## reaction NbF4(NCO)(g) → NbF3(NCO)(g) + F(g)
B2GP-PLYP-D3(BJ)//ωB97X-D3(BJ) results
remark: not checked against measurements
bond dissociation energy at 0 K: 5.21 eV

## gas-phase dissociation Si(SiMe3)F2 → SiF2 + SiMe3
B2GP-PLYP-D3(BJ)//ωB97X-D3(BJ) results
remark: not checked against measurements
bond dissociation energy at 0 K: 1.43 eV

## CH3CHF2(g) dissociating to CHF2(g) and CH3(g), parent molecule: 1,1-difluoroethane
PBE0-D3(BJ)//ωB97X-D3(BJ) results
remark: not checked against measurements
bond dissociation energy at 0 K: 3.98 eV

## the gas-phase dissociation WOCl2 → WCl2 + O
B2GP-PLYP-D3(BJ)//ωB97X-D3(BJ) results
remark: not checked against measurements; a ground state's spin is unsure
bond dissociation energy at 0 K: 7.90 eV

## gas-phase dissociation Ir(MeCp)(CO)2 → Ir(CO)2 + MeCp
B2GP-PLYP-D3(BJ)//ωB97X-D3(BJ) results
remark: not checked against measurements
bond dissociation energy at 0 K: 4.39 eV

## gas-phase dissociation Ta(allyl)Cl4 → TaCl4 + allyl
r2SCAN-D4//ωB97X-D3(BJ) results
remark: not checked against measurements
bond dissociation energy at 0 K: 1.74 eV

## gas-phase dissociation Sn(tBu)(NMe2)2 → Sn(tBu)(NMe2) + NMe2
PBE0-D3(BJ)//ωB97X-D3(BJ) results
remark: not checked against measurements
bond dissociation energy at 0 K: 1.18 eV

## reaction Be(OH)(g) → Be(g) + OH(g)
B2GP-PLYP-D3(BJ)//ωB97X-D3(BJ) results
remark: not checked against measurements
bond dissociation energy at 0 K: 4.65 eV

## reaction CF3CH2CH3(g) → CF3CH2CH2(g) + H(g), parent molecule: 1,1,1-trifluoropropane
B2GP-PLYP-D3(BJ)//ωB97X-D3(BJ) results
remark: not checked against measurements
bond dissociation energy at 0 K: 4.27 eV

## reaction RuH2(CO)4(g) → RuH(CO)4(g) + H(g)
PBE0-D3(BJ)//ωB97X-D3(BJ) results
remark: not checked against measurements
bond dissociation energy at 0 K: 2.93 eV

## gas-phase dissociation Si(tBu)F2 → Si(tBu)F + F
PBE0-D3(BJ)//ωB97X-D3(BJ) results
remark: not checked against measurements
bond dissociation energy at 0 K: 5.26 eV

## gas-phase dissociation HfI(NMe2)2 → HfI(NMe2) + NMe2
PBE0-D3(BJ)//ωB97X-D3(BJ) results
remark: not checked against measurements
bond dissociation energy at 0 K: 3.98 eV

## gas-phase dissociation i-C3F7OCH3 → CH3OC(CF3)2 + F, parent molecule: heptafluoroisopropyl methyl ether
B2GP-PLYP-D3(BJ)//ωB97X-D3(BJ) results
remark: not checked against measurements
bond dissociation energy at 0 K: 4.63 eV

## gas-phase dissociation IrCp(CO) → Ir(CO) + Cp
r2SCAN-D4//ωB97X-D3(BJ) results
remark: not checked against measurements; a ground state's spin is unsure
bond dissociation energy at 0 K: 3.22 eV

## reaction BFI2(g) → BI2(g) + F(g)
PBE0-D3(BJ)//ωB97X-D3(BJ) results
remark: not checked against measurements
bond dissociation energy at 0 K: 6.72 eV

## the gas-phase dissociation AlClI → AlCl + I
PBE0-D3(BJ)//ωB97X-D3(BJ) results
remark: not checked against measurements
bond dissociation energy at 0 K: 1.75 eV

## the gas-phase dissociation HfCp(OH)3 → Hf(OH)3 + Cp
ωB97M-V//ωB97X-D3(BJ) results
remark: not checked against measurements
bond dissociation energy at 0 K: 4.18 eV

## gas-phase dissociation SbH2(vinyl) → SbH(vinyl) + H
PBE0-D3(BJ)//ωB97X-D3(BJ) results
remark: not checked against measurements
bond dissociation energy at 0 K: 2.62 eV

## gas-phase dissociation nPrCHO → CH2CHO + C2H5, parent molecule: butanal
ωB97M-V//ωB97X-D3(BJ) results
remark: not checked against measurements
bond dissociation energy at 0 K: 3.45 eV

## gas-phase dissociation Fe(OH)(Me-amd) → Fe(Me-amd) + OH, Me-amd: N,N'-dimethylacetamidinato
ωB97M-V//ωB97X-D3(BJ) results
remark: not checked against measurements; a ground state's spin is unsure
bond dissociation energy at 0 K: 4.83 eV

## gas-phase dissociation PGMEA → CH3CHOC(O)CH3 + CH2OMe, parent molecule: 1-methoxy-2-propyl acetate
ωB97M-V//ωB97X-D3(BJ) results
remark: not checked against measurements
bond dissociation energy at 0 K: 3.57 eV

## the gas-phase dissociation WF2Cl4 → WFCl4 + F
PBE0-D3(BJ)//ωB97X-D3(BJ) results
remark: not checked against measurements
bond dissociation energy at 0 K: 3.86 eV

## Al(CF3)Cl2(g) dissociating to AlCl2(g) and CF3(g)
ωB97M-V//ωB97X-D3(BJ) results
remark: not checked against measurements
bond dissociation energy at 0 K: 3.39 eV

## ZrCl3(NH2)(g) dissociating to ZrCl3(g) and NH2(g)
CCSD(T)//ωB97X-D3(BJ) results
remark: not checked against measurements
bond dissociation energy at 0 K: 4.27 eV

## C2F3Cl(g) dissociating to CFCl(g) and CF2(g), parent molecule: chlorotrifluoroethylene
r2SCAN-D4//ωB97X-D3(BJ) results
remark: not checked against measurements
bond dissociation energy at 0 K: 3.73 eV

## reaction HCN(g) → CH(g) + N(g), parent molecule: hydrogen cyanide
CCSD(T)//ωB97X-D3(BJ) results
remark: not checked against measurements
bond dissociation energy at 0 K: 9.51 eV

## the gas-phase dissociation Si(NMe2)2(OH) → Si(NMe2)2 + OH
B2GP-PLYP-D3(BJ)//ωB97X-D3(BJ) results
remark: not checked against measurements
bond dissociation energy at 0 K: 3.46 eV

## gas-phase dissociation V(NEtMe)4 → V(NEtMe)3 + NEtMe
PBE0-D3(BJ)//ωB97X-D3(BJ) results
remark: not checked against measurements
bond dissociation energy at 0 K: 2.79 eV

## gas-phase dissociation SnH2Ph → SnHPh + H
CCSD(T)//ωB97X-D3(BJ) results
remark: not checked against measurements
bond dissociation energy at 0 K: 1.89 eV

## gas-phase dissociation SiH3(hmds) → SiH2(hmds) + H, hmds: bis(trimethylsilyl)amido
B2GP-PLYP-D3(BJ)//ωB97X-D3(BJ) results
remark: not checked against measurements
bond dissociation energy at 0 K: 3.78 eV

## reaction SnF3Br(g) → SnF3(g) + Br(g)
CCSD(T)//ωB97X-D3(BJ) results
remark: not checked against measurements
bond dissociation energy at 0 K: 3.11 eV

## reaction BHI(g) → BH(g) + I(g)
PBE0-D3(BJ)//ωB97X-D3(BJ) results
remark: not checked against measurements
bond dissociation energy at 0 K: 3.20 eV